First-principles data

Sr₂Zn₂P₃ (space group #2), Sn_P (4-fold site), sublattice concentration 1/12 by r2SCAN -> unit-cell edge length a 4.160 Å, lattice parameter b 8.297 Å, c 9.770 Å, ⟨d⟩ from the doped site to its 4 NNs 2.634 Å, relative change in mean atomic volume 2.733 %
C11b Cr2Al (space group I4/mmm), Lu substituting for Cr, 1 in 18 by r2SCAN -> unit-cell edge length a 2.984 Å, c 8.682 Å, ⟨d⟩ from the doped site to its 4 NNs 2.564 Å, relative change in mean atomic volume 4.330 %
Mg₂GaSbN₄ (space group #26) by r2SCAN -> unit-cell edge length a 6.597 Å, lattice parameter b 5.861 Å, c 5.354 Å, density 4.750 g/cc, mean nearest-neighbour distance 1.974 Å, mean interatomic distance between antimony and its 4 nearest neighbouring atoms 2.006 Å
Mg₃Y₃PtCuZn (space group #143) by r2SCAN -> unit-cell edge length a 7.563 Å, c 3.960 Å